First-principles data

Formula	Space group	Case	Theory	Remark	Result
BN	F-43m	Be on B's site next to Be on B's site, charge -1, spin 1/2, about C2v symmetry	HSE06	-	net spin on all the B atoms -0.01 electrons; net spin on all the Be atoms 0.05 electrons; net spin on all the N atoms 0.96 electrons
sinoite (Si2N2O)	-	pair made of boron replacing silicon and a nitrogen antisite on the oxygen site, defect charge -1, electron spin 1/2, point symmetry ~C1	r2SCAN on HSE06 geometries	-	net spin on all the B atoms -0.01 electrons; net spin on all the N atoms 0.98 electrons; net spin on all the O atoms 0.01 electrons; net spin on all the Si atoms 0.02 electrons
MgO	Fm-3m	pair made of boron replacing magnesium and a hydrogen interstitial, +1 charge state, S = 1/2, symmetry close to Cs	HSE06	this charge is never the stable one	net spin on all the B atoms 0.33 electrons; net spin on all the H atoms 0.27 electrons; net spin on all the Mg atoms 0.03 electrons; net spin on all the O atoms 0.37 electrons